## Ir at the coincidence interface of Cu(111) with Ru(0001), most stable site, one solute atom per 0.72 nm², matched at 13:12 surface cells, rotated by 16.1°, Ru strained by -2.7% and -2.7%
DFT (r2SCAN) results
remark: an idealized interface, with no sites tried inside the Ru
nearest Cu neighbour distance from the Ir solute: 2.49 Å
nearest Ru neighbour distance from the Ir solute: 2.57 Å
net atomic charge of the Ir solute (Bader): -0.61 e
Voronoi polyhedral volume of the Ir solute atom: 12.6 Å3